DFT results

Task: estimate the DFT-PBEsol result for the (001) surface plane of rock salt LaS (Fm-3m, no. 225) (11.6 Å film).
Answer: mean distance to the nearest neighbour 2.840 Å, distance between the film's outermost nuclei 8.909 Å and shortest distance between two atoms 2.780 Å

Q: What does HSE06@PBE give for a neutral vacant Ga site in beta-GaN (32-atom cell)?
A: The theoretical widest gap near the Fermi level is 1.089 eV, the theoretical gap between filled and empty levels is 0.833 eV, the net spin moment of the cell is 3 μB and the largest spin moment on one atom is 0.228 μB.
In experiments on undoped GaN (zincblende, F-43m), the band gap is 3.28 eV.